Computed values

crystal; symmetry; system; theory; remark; result
Ge1 Si3; P-4m2; point defect Pb_Ge, ordered structure, atoms exchanged with the bulk elements; rev-vdW-DF2 with HSE06 band edges; not checked against measurements; "formation energy for E_F in the middle of the band gap 1.51 eV; ground-state defect charge for E_F − E_V = E_g/2 0.00 e"
ferroelectric orthorhombic ZrO2; -; point defect Ar_i, atoms exchanged with reservoirs of the pure elements; HSE06; "a lower state may be missing; not checked against measurements"; "formation energy for E_F in the middle of the band gap 7.02 eV; ground-state defect charge for E_F − E_V = E_g/2 0.00 e; formation energy in the +4 charge state with the Fermi level at the valence band maximum 2.24 eV; formation energy in the 0 charge state with the Fermi level at the valence band maximum 7.02 eV; formation energy in the -1 charge state with the Fermi level at the valence band maximum 11.72 eV; formation energy in the -2 charge state with the Fermi level at the valence band maximum 16.58 eV"
Al3 N4 Y1; Cm; point defect P_N, atomically ordered alloy, substitution at the 2a Wyckoff site, 4 neighbouring Al atoms, average site–Al distance 2.02 Å, atoms exchanged with the pure elements; HSE06; not checked against measurements; "formation energy for E_F in the middle of the band gap 0.51 eV; ground-state defect charge for E_F − E_V = E_g/2 0.00 e; formation energy in the 0 charge state with the Fermi level at the valence band maximum 0.51 eV"
α-Ga2O3; R-3c; point defect N_O, atoms exchanged with reservoirs of the pure elements; rev-vdW-DF2 with HSE06 band edges; not checked against measurements; "formation energy for E_F in the middle of the band gap 4.84 eV; ground-state defect charge for E_F − E_V = E_g/2 -1 e"
YAG (Y3Al5O12); Ia-3d; point defect In_Y, atoms exchanged with reservoirs of the pure elements; HSE06; "a hybrid suits this metal reservoir poorly; not checked against measurements"; "formation energy for E_F in the middle of the band gap 6.04 eV; ground-state defect charge for E_F − E_V = E_g/2 0.00 e; formation energy in the +2 charge state with the Fermi level at the valence band maximum 5.09 eV; formation energy in the 0 charge state with the Fermi level at the valence band maximum 6.04 eV"
cristobalite-like GeSe2; I-42d; Br on Se's site, with the pure elements as reservoirs; r2SCAN+rVV10 with HSE06 band edges; not checked against measurements; "formation energy for E_F in the middle of the band gap 0.55 eV; ground-state defect charge for E_F − E_V = E_g/2 1 e"
3C-SiC; -; point defect In_Si, atoms exchanged with reservoirs of the pure elements; r2SCAN with HSE06 band edges; not checked against measurements; "formation energy for E_F in the middle of the band gap 4.27 eV; ground-state defect charge for E_F − E_V = E_g/2 -1 e"
cubic CeO2; -; point defect Ga_Ce, atoms exchanged with reservoirs of the pure elements; rev-vdW-DF2 with HSE06 band edges; not checked against measurements; "formation energy for E_F in the middle of the band gap 7.84 eV; ground-state defect charge for E_F − E_V = E_g/2 -1 e"